Computed values

compound	symmetry	system	functional	result
L10 VIr	-	Ga_Ir, 6.25% Ga doping	r²SCAN	a 2.728 angstrom; cell length c 3.670 angstrom; mean distance between the dopant and its 12 nearest neighbours 2.728 angstrom; change in average atomic volume 0.072 %
CsYIn2Cl6	R3	Tl_In (site 2 of 2), 1 in every 6 substituted	PBEsol	a 7.775 angstrom; cell length c 19.81 angstrom; mean distance between the dopant and its 6 nearest neighbours 3.141 angstrom; change in average atomic volume 0.430 %
InGaZnO4	Cmcm	Sn_In, 1 in every 4 substituted	r²SCAN	a 5.810 angstrom; lattice constant b 8.972 angstrom; cell length c 6.444 angstrom; mean distance between the dopant and its 6 nearest neighbours 2.126 angstrom; change in average atomic volume 0.739 %
Li8N2Te	I4_1md	Se_N, 1 in every 8 substituted	r²SCAN	a 7.337 angstrom; cell length c 10.36 angstrom; mean distance between the dopant and its 9 nearest neighbours 2.500 angstrom; change in average atomic volume 6.571 %
Rb4SeTe	R-3m	-	r²SCAN	a 5.874 angstrom; cell length c 28.77 angstrom; D_calc 3.178 g/cm3; avg. NN distance r_NN 3.529 angstrom; average nearest-neighbor distance around Se (CN = 8) 3.537 angstrom
Fr2SiCl6	Fm-3m	I_Cl, 1 in every 24 substituted	r²SCAN	a 10.54 angstrom; average distance from the dopant atom to the nearest neighboring atom 2.717 angstrom; change in average atomic volume 2.103 %
LaIr4Zn8	C2/m	In_Zn (next to 4 Ir and 6 Zn), 1 in every 16 substituted	r²SCAN	a 10.30 angstrom; lattice constant b 8.714 angstrom; cell length c 5.606 angstrom; mean distance between the dopant and its 10 nearest neighbours 2.808 angstrom; change in average atomic volume 2.055 %
La2RhCo3As4	C222	Pt_Co (5-fold site), 1 in every 9 substituted	PBEsol	a 5.938 angstrom; lattice constant b 5.944 angstrom; cell length c 9.552 angstrom; mean distance between the dopant and its 5 nearest neighbours 2.507 angstrom; change in average atomic volume 1.880 %
BeHg3S4	P1	Al substituting for Hg (site 3 of 3), 1 in 12	r²SCAN	a 3.999 angstrom; lattice constant b 6.941 angstrom; cell length c 6.922 angstrom; mean distance between the dopant and its 4 nearest neighbours 2.266 angstrom; change in average atomic volume 0.162 %
V2WMoTe8	Pmm2	Se_Te (next to 2 Mo and 1 V), 1 in every 16 substituted	rVV10	a 3.603 angstrom; lattice constant b 13.79 angstrom; cell length c 6.294 angstrom; mean distance between the dopant and its 3 nearest neighbours 2.560 angstrom; change in average atomic volume -1.205 %
NaFeO2	Pc	-	HSE06	a 5.698 angstrom; lattice constant b 7.091 angstrom; cell length c 5.400 angstrom
fct CoPt	-	Bi_Co, 1 in every 16 substituted	PBEsol	a 2.685 angstrom; cell length c 3.711 angstrom; mean distance between the dopant and its 12 nearest neighbours 2.780 angstrom; change in average atomic volume 3.273 %
NaHgPbSb	F-43m	Bi_Sb, 1 in every 8 substituted	r²SCAN	a 7.706 angstrom; mean distance between the dopant and its 8 nearest neighbours 3.384 angstrom; change in average atomic volume 0.406 %
CaAgSeCl	R-3m	-	r²SCAN+D3(BJ)	a 4.262 angstrom; cell length c 36.87 angstrom
A15 Nb3Bi	-	Pb_Bi, 1 in every 8 substituted	r²SCAN	a 5.352 angstrom; mean distance between the dopant and its 12 nearest neighbours 2.994 angstrom; change in average atomic volume 0.021 %
Cr3Ir	Pm-3n	Co substituting for Ir, 25% Co	r²SCAN	a 4.574 angstrom; mean distance between the dopant and its 12 nearest neighbours 2.480 angstrom; change in average atomic volume -2.405 %